| Compound | Space group | System | Theory | Remark | Result |
|---|---|---|---|---|---|
| 4H-SiC | P63mc | B on C's site next to S on C's site | r2SCAN | - | E(d = 4.35 Å) − E(nearest pair) for q = +1 (lowest found) 0.30 eV; E(d = 4.36 Å) − E(nearest pair) for q = +1 (lowest found) 0.28 eV |
| Ba3InSe4Cl | I4/mcm | (112) surface, ending in half a plane of In2Cl2 over Se, from the bulk band edges | r2SCAN+rVV10 | - | ionisation energy 5.7 eV |
| CdBeS₂ | I4̄2d, no. 122 | antisite Cd on the S sublattice | HSE06 | - | (2+/+) CTL above the VBM 2.23 eV; (2+/+) CTL below the CBM 1.29 eV; (+/0) CTL above the VBM 2.52 eV; (+/0) CTL below the CBM 1.00 eV; (0/−) CTL above the VBM 3.29 eV; (0/−) CTL below the CBM 0.23 eV |
| Rb₂Li₂SiO₄ | P1̄, no. 2 | substitutional Mg impurity at the Li site, 2i, frac. coords. 0.43 0.19 0.44, growth conditions minimizing the defect's E_form | r2SCAN with HSE06 band edges | further charges may be stable | formation energy (charge +1, Fermi level at VBM) -2.71 eV; formation energy (charge -1, Fermi level at VBM) 8.45 eV |
| VIr3 | Pm-3m | (110) surface, ending in 2 Ir over VIr | r2SCAN | - | work function Φ 4.6 eV |
| α-strontium carbodiimide | Pnma, no. 62 | native Sr interstitial | HSE06 | further charges may be stable | (2+/+) CTL above the VBM 3.13 eV; (2+/+) CTL below the CBM 1.71 eV; (+/0) CTL above the VBM 3.56 eV; (+/0) CTL below the CBM 1.28 eV |
| Pu2C3-type dilanthanum tricarbide (100) | - | La₂C-terminated, with La₂C beneath | r2SCAN | - | work function Φ 2.5 eV |
| HgCdS2 | Pna21 | interstitial S | r2SCAN+rVV10 with HSE06 band edges | - | ZPL (e⁻ capture at q = +1) 0.76 eV; Franck–Condon relaxation energy on electron trapping by the +1 charge state 0.39 eV; average phonon energy ⟨ħω⟩ for electron trapping at a defect of charge +1 35 meV; lower bound on the Huang–Rhys factor S for electron capture in charge state +1 11.0; classical NMP barrier (e⁻ capture, initial charge state +1) 0.09 eV; emission peak energy for radiative electron capture in charge state +1 0.37 eV |
| wolframite-type MgMoO4 | P2/c | Gd on Mg's site | r2SCAN with HSE06 band edges | further charges may be stable | E_ZPL (hole capture, initial charge 0) 3.17 eV; relaxation energy for hole capture in charge state 0 0.75 eV; average phonon energy for hole capture in charge state 0 80 meV; lower limit on the Huang–Rhys factor for hole capture by a center of charge 0 9.4; classical hole capture barrier from the configuration coordinate diagram (initial charge 0) 1.97 eV; emission peak energy for radiative hole capture in charge state 0 2.43 eV |
| Ba₃Sn₂P₄ | P2₁/c, no. 14 | neutral P vacancy, Wyckoff position 4e at (0.49, 0.2, 0.79), P-rich limit | r2SCAN+rVV10 | - | unrelaxed defect formation energy 1.88 eV; ΔM_net 1 μ_B |
| TmNiGa (101) | Pnma, no. 62 | TmNi-terminated, with Tm beneath | r2SCAN | - | work function Φ 3.2 eV |
| CaY3In2 | Pmma | (001) surface, ending in YIn over YIn and 2 Y | r2SCAN | - | work function Φ 3.3 eV |
| Ga2O3 | - | N migration by the interstitial mechanism, β-phase, charge +3 | CCSD(T) embedded in RPA+ | this method missed its lab check | energy barrier to migration along [0 1 0] 0.66 eV |
| SmAu₂In (111) | Fm3̄m, no. 225 | terminated by a half layer of In, with Au beneath | r2SCAN | - | E_surf 1.1 J m⁻² |
| Al₄SnSe₇ | Pc, no. 7 | antisite Al on the Sn sublattice, at the allowed chemical potentials that minimize its formation energy | r2SCAN+rVV10 with HSE06 band edges | - | formation energy with the Fermi level at midgap 1.47 eV |
| o-hafnium(IV) oxide | Pca2₁, no. 29 | substitutional Si impurity at the Hf site complexed with a substitutional La impurity at the Hf site | PBE0 | some electrons of La_Hf–Si_Hf(-3) may be the host's own | pair binding energy for La_Hf⁻ + Si_Hf²⁻ -> (La_Hf–Si_Hf)³⁻ (energy released on pairing) 0.11 eV |